Crystal, Space group, Method, Remark, Result, experiment
tetragonal NiScON, P4/mmm, DFT (r2SCAN), -, "rms displacement at 298 K (Ni, c) 0.059 Å; rms displacement at 298 K (Ni, perpendicular to c) 0.074 Å; rms displacement at 298 K (Sc, c) 0.060 Å; rms displacement at 298 K (Sc, perpendicular to c) 0.057 Å; rms displacement at 298 K (O, c) 0.057 Å; rms displacement at 298 K (O, perpendicular to c) 0.082 Å", -
hexagonal BaZn₃ScGaO₇, P6₃mc, DFT (r2SCAN), -, largest clamped film e31f 1.51 C/m²; largest harvesting figure 8.5 GPa, -
triclinic ZnGa₂SeS₃, P1, DFT (r2SCAN), -, theoretical band gap 2.6 eV, -
Hf3GeO8, P-43m, DFT (r2SCAN), -, specific heat at 300 K 0.302 J/(g K), -
triclinic NbS₂F₂, P-1, r²SCAN and r²SCAN+rVV10, -, electronic permittivity 4.49; ionic permittivity 1.95; refractive index 2.12; birefringence 0.187; reflectance below the gap 0.129; electronic polarisability 10.6 Å³ per formula unit, -
L12 NbRu₃, -, DFT (r2SCAN), -, superconducting temperature at other mu star (0.10) 9.6 K; superconducting temperature at other mu star (0.16) 5.7 K, -
rhombohedral ScBr₃, R-3, r²SCAN+rVV10, -, isochoric specific heat at 298 K 0.335 J/(g K), -
CaAl2Ge2O8, P-3, DFT (r2SCAN), -, electronic permittivity 2.70; ionic permittivity 4.20; refractive index 1.64; birefringence 0.001; reflectance below the gap 0.059; electronic polarisability 15.4 Å³ per formula unit, "CaAl2Ge2O8 (phase not stated): refractive index = 1.641 (at 589 nm, least principal value)"
tetragonal Be(H₂PO₂)₂, P4₁2₁2, r²SCAN and r²SCAN+rVV10, -, static dielectric constant 4, -
orthorhombic BaPtIn₂, Cmcm, DFT (r2SCAN), -, highest phonon energy 19 meV, -
BaAg2SnTeS3, P1, r²SCAN and r²SCAN+rVV10, signs depend on the cell's orientation, Pockels coefficient (r42) -3.34 pm/V; Pockels coefficient (r52) -3.18 pm/V; Pockels coefficient (r22) 2.93 pm/V; Pockels coefficient (r51) 2.68 pm/V; Pockels coefficient (r31) -2.32 pm/V; Pockels coefficient (r12) 1.93 pm/V, -
orthorhombic GeSe₂, Ibam, HSE06 + SOC, -, "undoped conductivity over relaxation time (a, 900 K) 0.00012 ×10¹⁸ per Ω m s; undoped conductivity over relaxation time (b, 900 K) 0.00013 ×10¹⁸ per Ω m s; undoped conductivity over relaxation time (c, 900 K) 0.00011 ×10¹⁸ per Ω m s", -